Q: What does hybrid DFT (HSE06) give for PdNb2O6 [C2/m]?
A: The mean distance from the Pd site to its 2 nearest neighbours is 1.974 Å.

Q: What does DFT (r2SCAN) give for Pd2Ni3B2 [C2/m]?
A: The mean distance from the Pd site to its 2 nearest neighbours is 2.225 Å.